First-principles data

An O atom (bonded to 2 In and 1 Ga at 1.85 to 2.20 Å) in InGaZnO4 quenched into the amorphous state at 3 K ps⁻¹ (defect-free, quenched sample 4) was studied in r²SCAN (remark: such values missed their lab check; a learned potential made the glass), where its quadrupole coupling C_Q of ¹⁷O equals 5.29 MHz and its field-gradient asymmetry η equals 0.03.